First-principles data

ωB97M-V/SMD//B3LYP-D4 predicts that SiH$_{3}$-GeH$_{3}$ + HF$_{2}$⁻ + NH$_{4}$⁺ in water, first intermediate of Si-Ge bond cleavage (cluster model of SiGe) (3 further explicit waters, etchant at 1 mol/L, its parts already together, associative path; at this point: adduct) has a Si-Ge WBO (bond to leaving group) of 0.77, a q$_{IAO}$(central Si) of 0.72 e, a charge of the departing Ge atom in the intrinsic atomic orbital basis of 0.02 e and a Wiberg bond index of the newly formed Si–F bond of 0.32. ωB97M-V/SMD//B3LYP-D4 gives the first transition state in the wet etching of SiGe by F⁻(aq), modeled as Si-Ge bond breaking in the Si(GeH$_{3}$)(OH)$_{2}$-GeH$_{3}$ cluster (2 further explicit waters, etchant at 1 mol/L, associative path; at this point: Si-F forms) a Si-Ge WBO (bond to leaving group) of 0.87, a q$_{IAO}$(central Si) of 1.23 e, a charge of the departing Ge atom in the intrinsic atomic orbital basis of 0.13 e and a Si-F Wiberg bond order (forming bond) of 0.22.